cleavage by HF₂⁻ with NH₄⁺ of the Si–N bond of Si(OSiH₃)₃–NHSiH₃, a silicon oxynitride cluster, in aqueous medium, associative mechanism, 3 additional explicit waters, preformed etchant complex at 1 mol/L | ωB97M-V/SMD//B3LYP-D4 (remark: this method missed its lab check; the change with temperature is unreliable; ωB97M-V's Si-N barriers are far below those from measured etch rates) | Gibbs free energy barrier at 80 °C (largest rise from the reactants or any preceding minimum) 64.8 kJ/mol | log10 of the reaction rate per bond in 1/s from the Eyring equation at 80 °C with the preassociated etchant complex at 1 M 3.3